First-principles data

According to DD-PBE0 on HSE06 geometries, the Zr–Mg complex (Zr_Al–Mg_Al) in alpha-Al2O3 in R-3c, #167 (charge -1, spin 1/2, about C1 symmetry, nucleus: Al with 6 O at 1.84 to 2.01 Å, 3.52 Å from the atom with the most spin) (remark: the isotropic part lacks core polarization) has an isotropic hyperfine parameter a for ²⁷Al of 22.8 MHz and a ²⁷Al anisotropic hyperfine constant b (A∥ = a + 2b) of 1.33 MHz.
At the HSE level, the vacancy–Mg complex (v_N–Mg_Al) in w-AlN (charge +1, spin 1/2, about Cs symmetry, nucleus: Al with 4 N at 1.87 to 1.92 Å, 2.98 Å from the atom with the most spin, mean of 2 alike) (remark: the isotropic part lacks core polarization) shows an isotropic hyperfine parameter a for ²⁷Al of 6.82 MHz and a ²⁷Al anisotropic hyperfine constant b (A∥ = a + 2b) of 0.56 MHz.